Calculated properties

Formula & Case & Functional & Mean internuclear distance r of the bonds taking part in the stretch [Å] & Longitudinal interatomic force constant (Cartesian IFC) of the bond [eV/Å²] & H···O hydrogen-bond length [Å] \\
\hline
α-cristobalite SiO2(101) with 4.9 single silanols per nm² & band of the O-H stretch of weakly hydrogen-bonded OH bonded to Si (one mode per cell) at the reacting site before the step O-HfCl3* + iPrOH → O-HfCl2(OiPr)* + HCl (earlier: HfCl4 binds at O-H and loses Cl as HCl), 1.6 nm² cell & r2SCAN+rVV10 & 0.963 & 49.5 & 2.48 \\